Computed values

supported Pt_2 cluster on a single layer of MoTe2, most stable configuration found, no reaction with the surface by PBEsol (remark: the same calculation in r2SCAN+rVV10 missed its lab check) => energy gain per atom on clustering of isolated adatoms (positive if clustering is favourable) 0.00 eV, dissociation energy for loss of one atom as an isolated adatom 0.00 eV, excess energy per atom relative to the bulk metal 2.42 eV
W_4 on clean GaN(10-10), most stable configuration found, no reaction with the surface by PBEsol (remark: the same calculation in r2SCAN+rVV10 missed its lab check; the intact adatom is only metastable; rests on an intact structure that is metastable against reacting with the surface; the flat form isn't level) => energy gain per atom on clustering of isolated adatoms (positive if clustering is favourable) 1.32 eV, dissociation energy for loss of one atom as an isolated adatom 2.11 eV